r2SCAN+rVV10 with HSE06 band edges gives P-43m Cu3VSe4(110) on F-43m SiC(110) a valence offset (film less substrate) of 0.760 eV and a conduction offset (film less substrate) of 0.233 eV.
r2SCAN+rVV10 gives magnesium chloride (0001) [P-3m1] on top of germanium(111) [Fd-3m] a work of separation of 0.242 J/m², a shortest distance across of 3.60 Å and an interface dipole of -0.570 eV.
r2SCAN+rVV10 gives lanthanum oxide (0001) [P-3m1] on top of silicon(111) [Fd-3m] a shortest distance across of 1.69 Å.
r²SCAN gives Co3Si [Fm-3m] a shear modulus of 102 GPa and a Young's modulus of 266 GPa.
r2SCAN+rVV10 with HSE06 band edges gives R-3m RbLuO2(10-14) on P2/c ZnWO4(110) a valence offset (film less substrate) of 1.70 eV and a conduction offset (film less substrate) of 2.52 eV.
r2SCAN+rVV10 predicts that Ta2GaC(0001) [P63/mmc] on top of Hf2N2S(0001) [P-3m1] (remark: this method failed a lab check: work of separation) has a work of separation of 3.28 J/m².
r2SCAN+rVV10 with HSE06 band edges gives Fm-3m BaSe(100) on I-4 Cu2ZnSnS4(100) a valence offset (film less substrate) of -1.02 eV and a conduction offset (film less substrate) of 0.319 eV.
r²SCAN predicts that Li3Au3Sn2 [R3m] has a calculated band gap of 0.00 eV.
r2SCAN+rVV10 gives indium(101) in contact with yttrium orthoaluminate (100) (orthorhombic perovskite structure) (remark: this method failed a lab check: a work of adhesion's change between two substrates) a work of separation of 0.750 J/m², a work of adhesion (at most twice the metal's surface energy) of 0.747 J/m² and a contact angle of 63.6 degrees.
r2SCAN+rVV10 with HSE06 band edges predicts that cadmium tin phosphide (100) [I-42d] with a niobium nitride (10-10) [P-6m2] overlayer (remark: this method failed a lab check: a barrier's change between two metals on one substrate) has an electron barrier of 0.583 eV and a hole barrier of 0.616 eV.
r2SCAN+rVV10 predicts that Bi2Te2S(0001) [R-3m] on top of zinc sulfide (110) [F-43m] has a work of separation of 0.256 J/m², a shortest distance across of 3.26 Å and an interface dipole of -0.356 eV.
r2SCAN+rVV10 with HSE06 band edges predicts that TcP3(100) [Pnma] on top of indium arsenide (100) [F-43m] has a valence offset (film less substrate) of -0.177 eV and a conduction offset (film less substrate) of 0.482 eV.
r2SCAN+rVV10 with HSE06 band edges gives La2TiO5(100) [Pnma] on top of Sr3As4(010) [Fdd2], lattice match 2 a valence offset (film less substrate) of -3.07 eV and a conduction offset (film less substrate) of 0.896 eV.
r2SCAN+rVV10 with HSE06 band edges predicts that Ba5Sb4(100) [Cmce] with a titanium nitride (100) [Fm-3m] overlayer (remark: this method failed a lab check: a barrier's change between two metals on one substrate) has an electron barrier of 0.200 eV and a hole barrier of 0.514 eV.
HSE06 + spin-orbit coupling gives AlAs/GaAs on GaAs(110) an electron barrier from the first layer into the second of -0.0820 eV, a hole barrier from the first layer into the second of -0.582 eV, a calculated first layer's gap of 1.97 eV and a calculated second layer's gap of 1.30 eV. When the interface of GaAs with AlAs is measured, the conduction band offset is 0.29 eV (AlAs's edge is the higher, 300 K) and the valence band offset is 0.56 eV (GaAs's edge is the higher).
r2SCAN+rVV10 predicts that LaGa2(10-11) [P6/mmm] on top of NdGa2(10-11) [P6/mmm] has a work of separation of 2.42 J/m², a shortest distance across of 2.45 Å and a contact potential of -0.249 eV.